Simulation summary

At the PBEsol level, a single adatom of W on Cu(100) with one quarter of its top-layer sites taken by Ni (remark: not checked against measurements; functionals disagree on its spin; the added element's arrangement is assumed) shows a ΔE<sub>hop</sub>, easy direction of 1.422 eV.